First-principles data

amorphous ternary oxide containing indium and zinc in a mole ratio of 1 to 2, Zn atom (bonded to 4 O; 3.46 Å from the defect) at interstitial H (charge -1; as a hydroxyl; nearest metals Zn at 2.2 Å, Zn at 2.5 Å, Zn at 2.6 Å, In at 2.8 Å and In at 2.9 Å)
functional: r2SCAN
remark: not checked against measurements; a learned potential made the glass; it may ionize in a larger cell; metals trap two of the electrons, and in HSE06 such forms are almost never as stable as charge +1; without the cell's charged background, about 0.2 eV higher per unit of positive charge; with the core hole its sign may differ
Zn 1s binding energy shift without final-state effects, relative to the Zn average in the defect-free film: -0.05 eV
initial-state Zn 1s core-level binding energy shift relative to the same atom in the defect-free structure: 0.13 eV

amorphous ternary oxide containing indium and zinc in a mole ratio of 1 to 3, Zn atom (neighbours O at 1.91, 1.98 and 2.06 Å; H at 1.65 Å; nearest metal Zn at 2.69 Å; 1.65 Å from the defect) at an O vacancy holding one H (charge +1; as H on metal; the missing O was bonded to 1 In and 3 Zn; nearest metals Zn at 2.0 Å, Zn at 2.1 Å, In at 2.4 Å, Zn at 2.8 Å and Zn at 3.4 Å)
functional: r2SCAN
remark: not checked against measurements; a learned potential made the glass; without the cell's charged background, about 0.2 eV higher per unit of positive charge; with the core hole its sign may differ
Zn 1s binding energy shift without final-state effects, relative to the Zn average in the defect-free film: 0.95 eV
initial-state Zn 1s core-level binding energy shift relative to the same atom in the defect-free structure: 0.56 eV